DFT results

According to r²SCAN+rVV10, Ca$_{2}$Y$_{3}$Te$_{6}$ (space group C2/m, monoclinic) has a real relative permittivity (n² − k²) at 633 nm of 7.4 and an imaginary permittivity ε″ at 633 nm of 0.35. At the r2SCAN level, Hf$_{8}$Zr$_{3}$ (space group R$\bar{3}$m, rhombohedral) shows a real relative permittivity (n² − k²) at 633 nm of -6.1 and an imaginary permittivity ε″ at 633 nm of 15. At the r2SCAN level, Mg$_{5}$AgGa$_{2}$ (space group Pbam, orthorhombic) shows a real relative permittivity (n² − k²) at 633 nm of -29 and an imaginary permittivity ε″ at 633 nm of 24. According to r2SCAN, AgAuZn$_{5}$ (space group P4/mmm, tetragonal) has a real relative permittivity (n² − k²) at 633 nm of -28 and an imaginary permittivity ε″ at 633 nm of 21. According to r2SCAN, CoNi$_{2}$Be$_{3}$ (space group Cmmm, orthorhombic) has a real relative permittivity (n² − k²) at 633 nm of -2.3 and an imaginary permittivity ε″ at 633 nm of 21. According to r2SCAN, Hf$_{4}$TiRu$_{5}$ (space group P4/mmm, tetragonal) has a real relative permittivity (n² − k²) at 633 nm of 12 and an imaginary permittivity ε″ at 633 nm of 26. According to r2SCAN, Sc$_{3}$HfZr$_{2}$ (space group Pmmn, orthorhombic) has a real relative permittivity (n² − k²) at 633 nm of -6.0 and an imaginary permittivity ε″ at 633 nm of 16. According to r2SCAN, PdAu4Sn (space group C2/m) has a real relative permittivity (n² − k²) at 633 nm of -9.3 and an imaginary permittivity ε″ at 633 nm of 15.